DFT results

SOGGA predicts that orthorhombic CrInFBrCl (space group No. 25) (spins ferromagnetic) has an electronic density of states near the Fermi level (within about 0.2 eV) of 0.176 states/eV per atom, a spin polarisation in the vicinity of the Fermi level of 99.81 % and a largest local spin magnetic moment μ_spin of 3.649 μ_B.
PBEsol gives YScN2 (space group C2) an average volume per atom of 13 Å3/atom.
HISS gives hexagonal PuRbCO5 (space group No. 194) a total magnetic moment per atom of 0.4 Bohr magnetons per atom.
r²SCAN predicts that monoclinic Al5Cu2NiIr2 (space group No. 8) (on the lattice of Co2NiCu2Al5) has an electronic density of states near the Fermi level (within about 0.2 eV) of 0.329 states/eV per atom.